First-principles data

Crystal  Symmetry  System  Theory  Remark  Result
NaHS  R3m  P dopant on a S site (PS), 1 out of 12  PET-OMat-S (machine-learned potential)  -  ΔE_sub 2.5 eV
MgHg3SeTe3  R3m  (11-20) surface, 6.8 Å film  PBEsol  -  electron affinity (EA) 4.1 eV
Cs₂LiAgBrCl₃  Pmm2  -  r2SCAN  -  direction-averaged hole mass mh (harmonic mean) 1.430 m0; median photon energy of the optical transitions 9.903 eV
Mn4Co3Ni  I4/mmm  (100) surface, 6.0 Å film  HSE12  doubtful: it includes the strain energy of another functional's geometry  surface energy 1.2 J m-2